First-principles data

Task: estimate the PBEsol on HSE06 geometries result for the N_{O}-Zr_{Al} complex in alpha-alumina in R-3c, no. 167 (charge -1, spin 1/2, about C1 symmetry, nucleus: Al with 6 O at 1.80 to 2.02 Å, 3.21 Å from the atom with the most spin).
Answer: aluminum-27 nuclear quadrupole coupling eQV_zz/h -4.55 MHz and ∫(ρ↑ − ρ↓) dV over the atom's Voronoi cell 0.009 electrons

Task: estimate the HSE06 hybrid DFT result for the Sc_{Al}-Ti_{Al} complex in w-aluminum nitride (charge -1, spin 1, about Cs symmetry, nucleus: Al with 4 N at 1.84 to 1.90 Å, 3.18 Å from the atom with the most spin, mean of 2 alike).
Answer: aluminum-27 nuclear quadrupole coupling eQV_zz/h -3.66 MHz, electric field gradient asymmetry parameter 0.58, ∫(ρ↑ − ρ↓) dV over the atom's Voronoi cell 0.008 electrons, PAW-sphere s spin population of the atom 0.002 electrons, atomic p spin population ρp (PAW sphere) 0.003 electrons and d-projected spin magnetization within the atom's PAW sphere 0.001 electrons